Compound & Symmetry & Functional & Density of electronic states g(E) within roughly 0.4 eV on either side of the Fermi level [states/eV per atom] & Spin polarisation of the electronic states near the Fermi level [%] & Largest atomic spin magnetic moment [μ_B] \\
\hline
VNbO4 & P-421m & PBEsol & 0.381 & 74.71 & 1.613 \\